Compound, Space group, System, Functional, Result
WMoSe2S2, "P-6m2, No. 187", "S-on-Se antisite, in the growth limit that most favours this defect", r²SCAN+rVV10 with HSE06 band edges, energy of defect formation with the Fermi level at the gap centre -0.08 eV
Sr2P2O7, Pnma, "(001) surface, ending in SrO2 over P, from the bulk band edges", r2SCAN, E_vac − E_CBM 0.35 eV